First-principles data

According to PET-OMat-S+D3(BJ) (machine-learned potential), C2H6Zn (P21/c, #14) (at p = 8 GPa) (remark: without LO-TO splitting) has a maximum zone-center phonon frequency (no LO-TO splitting) of 3133 1/cm.
According to r2SCAN meta-GGA, TaHf (Pm-3m, #221) (under biaxial strain of -2.25% in the (001) plane) (remark: without LO-TO splitting) has a maximum zone-center phonon frequency (no LO-TO splitting) of 142 1/cm.
At the SevenNet-0 (machine-learned potential) level, K2BiLuF8 (P4/mmm, #123) (remark: without LO-TO splitting) shows a maximum zone-center phonon frequency (no LO-TO splitting) of 424 1/cm.
According to EAM (force field), AuPd5 (C2/m, #12) (remark: without LO-TO splitting) has a maximum zone-center phonon frequency (no LO-TO splitting) of 200 1/cm.
According to HSE06 hybrid DFT, Al3CuAg4 (P2/m, #10) (remark: without LO-TO splitting) has a maximum zone-center phonon frequency (no LO-TO splitting) of 266 1/cm.
According to MACE-MPA-0 (machine-learned potential), Cd3SnSe3Te (Amm2) (remark: without LO-TO splitting) has a maximum zone-center phonon frequency (no LO-TO splitting) of 135 1/cm.
At the PET-OMat-S (machine-learned potential) level, In2BeSiN4 (I-42m, #121) (remark: without LO-TO splitting) shows a maximum zone-center phonon frequency (no LO-TO splitting) of 717 1/cm.
At the EAM (force field) level, CuPt2Zr (I4/mmm, #139) (remark: doubtful: it relaxed to a cell whose proportions differ from the given one's by over 8%; without LO-TO splitting) shows a maximum zone-center phonon frequency (no LO-TO splitting) of 224 1/cm.
According to DFT (PBEsol), TaW5 (C2/m) (remark: without LO-TO splitting) has a maximum zone-center phonon frequency (no LO-TO splitting) of 218 1/cm.
At the r2SCAN+D3(BJ) level, C12H11Cl3CoN6 (P-1, #2) (remark: without LO-TO splitting) shows a maximum zone-center phonon frequency (no LO-TO splitting) of 3434 1/cm.
At the DFT (PBEsol) level, Hf8W (I4/mmm) (remark: without LO-TO splitting) shows a maximum zone-center phonon frequency (no LO-TO splitting) of 143 1/cm.
At the HSE06+D3 level, ZnPbTe2 (R3m, #160) (remark: without LO-TO splitting) shows a maximum zone-center phonon frequency (no LO-TO splitting) of 212 1/cm.
According to DFT (PBEsol), AgZrGe2 (P4/nmm, #129) (remark: without LO-TO splitting) has a maximum zone-center phonon frequency (no LO-TO splitting) of 227 1/cm.
At the SevenNet-0 (machine-learned potential) level, Ba4Si3O10 (I4/mmm, #139) (remark: without LO-TO splitting) shows a maximum zone-center phonon frequency (no LO-TO splitting) of 653 1/cm.
At the DFT (PBEsol) level, LiAgPb2S3 (Cm) (remark: without LO-TO splitting) shows a maximum zone-center phonon frequency (no LO-TO splitting) of 391 1/cm.
At the DFT-LDA level, VFe5Al4 (P4/mmm) (remark: without LO-TO splitting) shows a maximum zone-center phonon frequency (no LO-TO splitting) of 398 1/cm.